Calculated properties

With LDA on r²SCAN geometries, we obtain for the IDB* inversion domain boundary on (10-10) in aluminum nitride in P6_3mc (2% biaxial tensile strain in the plane) (remark: not checked against measurements) a planar fault energy of 193 mJ/m².

Calculations on the IDB* inversion domain boundary on (10-10) in beryllium oxide in P6_3mc (stretched by 3% perpendicular to the plane, with the work term for that constant stress included) with LDA on r²SCAN geometries (remark: not checked against measurements) yield a planar fault energy of 214 mJ/m².

Calculations on the (111) ISF in indium arsenide in F-43m (stretched by 3% perpendicular to the plane, with the work term for that constant stress included) with r²SCAN (remark: not checked against measurements) yield a planar fault energy of 24.1 mJ/m².

With LDA on r²SCAN geometries, we obtain for the I3 (T2) fault on the (0001) plane of cadmium in P6_3/mmc (remark: not checked against measurements) a planar fault energy of 62.8 mJ/m².

With PBEsol on r²SCAN geometries, we obtain for the I1 stacking fault on (0001) in ZnS in P63mc (remark: not checked against measurements) a planar fault energy of -7.3 mJ/m².

With r²SCAN, we obtain for the single Shockley fault with Zhdanov notation (4,2) on (0001) in silicon carbide in P6_3mc (6H crystal, layers counted towards the silicon face in Zhdanov notation, 3% elongation along the plane normal, stress kept at that value and its work included in the energy) (remark: not checked against measurements) a planar fault energy of 2.1 mJ/m².

With LDA on r²SCAN geometries, we obtain for the (0001) I2 intrinsic stacking fault in osmium in P6_3/mmc (remark: not checked against measurements) a planar fault energy of 791 mJ/m².

Calculations on the four-layer hexagonal inclusion on (111) in gallium nitride in F-43m (both boundaries taken together) with LDA on r²SCAN geometries (remark: not checked against measurements) yield a planar fault energy of -82.5 mJ/m².

Calculations on the intrinsic stacking fault on (111) in a random fcc Cu0.833Al0.167 alloy (without segregation) with PBEsol on r²SCAN geometries (remark: the same calculation in r2SCAN missed its lab check) yield an areal fault energy of -17.2 mJ/m².

With PBEsol on r²SCAN geometries, we obtain for the (111) ISF in ruthenium in Fm-3m a planar fault energy of -586 mJ/m².

Calculations on the coherent twin boundary on (111) in ZnTe in F-43m (a rotation twin, with 2×10²⁰ free holes per cm³) with LDA on r²SCAN geometries (remark: not checked against measurements) yield a planar fault energy of 11.4 mJ/m².

Calculations on the coherent twin interface on the (111) plane in indium phosphide in F-43m (rotation twin, electron density of 10×10²⁰ /cm³ in the conduction band) with HSE06 on r²SCAN geometries (remark: not checked against measurements; the cell has little or no gap) yield a planar fault energy of 8.4 mJ/m².

Calculations on the (0001) I2 intrinsic stacking fault in silicon in P6_3/mmc with r²SCAN with an RPA correction yield a planar fault energy of -75.9 mJ/m².

With r²SCAN, we obtain for the inversion domain boundary of the type IDB* on (11-20) in GaAs in P63mc (remark: not checked against measurements) a planar fault energy of 250 mJ/m².

With PBEsol on r²SCAN geometries, we obtain for the twin lamella three spacings thick on (111) in Ag in Fm-3m (both faces together) (remark: not checked against measurements) a planar fault energy of 25.8 mJ/m².

Calculations on the (111) ISF in cadmium telluride in F-43m (2% biaxial compressive strain in the plane) with r²SCAN (remark: not checked against measurements) yield a planar fault energy of 6.9 mJ/m².